{"compound": "orthorhombic AlScYN3", "space_group": "Imm2", "method": "PET-OMat-S+D3(BJ) (machine-learned potential)", "formation energy from the elements [eV per atom]": -1.62}
{"compound": "orthorhombic PtRu3", "space_group": "Immm", "method": "DFT (PBEsol)", "formation energy from the elements [eV per atom]": 0.41}
{"compound": "orthorhombic GeHfO4", "space_group": "Cmmm", "method": "BLYP", "formation energy from the elements [eV per atom]": -2.64}
{"compound": "triclinic Zn4Te2SSe", "space_group": "P1", "method": "DFT (PBEsol)", "formation energy from the elements [eV per atom]": -0.53}
{"compound": "trigonal ordered W0.5Mo0.5N", "space_group": "P3m1", "method": "AM05", "formation energy from the elements [eV per atom]": -0.35}
{"compound": "GaInN2", "space_group": "Cmmm", "method": "DFT (PBE)", "remark": "doubtful: it includes the strain energy of another functional's geometry", "formation energy from the elements [eV per atom]": 0.09}
{"compound": "trigonal HfTe2", "space_group": "P-3m1", "method": "PBE+D3(BJ)", "formation energy from the elements [eV per atom]": -0.82}
{"compound": "rhombohedral ScGa5N6", "space_group": "R3", "method": "DFT-LDA", "remark": "doubtful: it includes the strain energy of another functional's geometry", "formation energy from the elements [eV per atom]": -0.89}
{"compound": "Li4AgCl5", "space_group": "I4/mmm", "method": "DFT (PBEsol)", "remark": "doubtful: it includes the strain energy of another functional's geometry", "formation energy from the elements [eV per atom]": -1.58}
{"compound": "Pb3BiSb5Te12", "system": "sheet", "method": "DFT-LDA", "remark": "doubtful: it includes the strain energy of another functional's geometry", "formation energy from the elements [eV per atom]": -0.14}
{"compound": "orthorhombic Cr3YBaO7", "space_group": "Cmm2", "method": "PBE+U", "formation energy from the elements [eV per atom]": -2.54}
{"compound": "Heusler SnAg2Li", "method": "DFT (PBEsol)", "formation energy from the elements [eV per atom]": -0.26}
{"compound": "orthorhombic HgSnSeTe", "space_group": "Pmm2", "method": "DFT (r2SCAN)", "remark": "doubtful: it includes the strain energy of another functional's geometry", "formation energy from the elements [eV per atom]": -0.20}
{"compound": "orthorhombic ordered Ga0.5Al0.5P", "space_group": "Pmc2_1", "method": "DFT (PBEsol)", "formation energy from the elements [eV per atom]": -0.48}
{"compound": "monoclinic Ge5SSe2Te2", "space_group": "Cm", "method": "DFT (PBEsol)", "formation energy from the elements [eV per atom]": -0.18}
{"compound": "hexagonal YBaSiH", "space_group": "P-6m2", "method": "PET-OMat-S (machine-learned potential)", "formation energy from the elements [eV per atom]": -0.45}
{"compound": "trigonal Cd2MgS2Se", "space_group": "P3m1", "method": "DFT (PBE)", "formation energy from the elements [eV per atom]": -0.85}
{"compound": "hexagonal TcNBr", "space_group": "P-6m2", "method": "rVV10", "formation energy from the elements [eV per atom]": 0.38}
{"compound": "rhombohedral NiMo6Te8", "space_group": "R-3", "method": "DFT (PBE)", "remark": "doubtful: it includes the strain energy of another functional's geometry", "formation energy from the elements [eV per atom]": -0.14}
{"compound": "trigonal Sn5C7Si4", "space_group": "P3m1", "method": "DFT (PBEsol)", "formation energy from the elements [eV per atom]": 0.84}
{"compound": "tetragonal Ti2SnBa3O9", "space_group": "P4/mmm", "method": "DFT (PBEsol)", "formation energy from the elements [eV per atom]": -2.95}
{"compound": "rhombohedral Ni2BaAs2O8", "space_group": "R-3", "method": "PW91", "remark": "doubtful: it includes the strain energy of another functional's geometry", "formation energy from the elements [eV per atom]": -1.38}
{"compound": "Nb2SSe2Te", "space_group": "P3m1", "method": "rev-vdW-DF2", "formation energy from the elements [eV per atom]": -0.85}
{"compound": "tetragonal V2ZrCo2", "space_group": "I4/mmm", "method": "PET-OMat-S (machine-learned potential)", "formation energy from the elements [eV per atom]": 0.04}